DFT-PBEsol run on rock-salt hafnium carbide finished: formation energy per atom = -1.02 eV/atom; vs experimental value: formation enthalpy -230.1 kJ/mol, or -1.192 eV/atom (298 K)
PBE+D3(BJ) run on Ga4TeSe2S (#156) finished: isotropic shear modulus μ (Hill approximation) = 20.00 GPa, polycrystalline Young's modulus (Hill) = 49.41 GPa, elastic modulus C11 = 89.16 GPa, elastic modulus C12 = 23.10 GPa
DFT (LDA) run on Zr-Pt-Zn compound Zr4PtZn, film, in (100) orientation,, about 11 Å thick ({001} on the underlying tetragonal axes) finished: work function φ = 4.06 eV
DFT-PBEsol run on InAlNSb (#156), neutral aluminum antisite on the antimony site (Al_{Sb}), 36-atom cell finished: D(E) averaged from about 0.4 eV below to about 0.4 eV above E_F = 0.236 states/eV per atom
PBE+D3(BJ) run on cinnabar cadmium telluride, phosphorus-for-tellurium substitution (P_{Te}), 1 in 12 (remark: doubtful) finished: substitution energy = 1.38 eV
DFT (LDA) run on aluminum antimonide finished: theoretical VBM–CBM gap = 1.18 eV; vs experimental value: band gap 1.6 eV (sphalerite, 298 K)
r2SCAN+D3(BJ) run on Cd2ZnSSe2 (#119) finished: formation energy per atom = -0.79 eV/atom
DFT-PBEsol run on copper, film, in (110) orientation,, about 10 Å thick, with Rh for the outermost Cu finished: D(E) averaged from about 0.2 eV below to about 0.2 eV above E_F = 0.877 states/eV per atom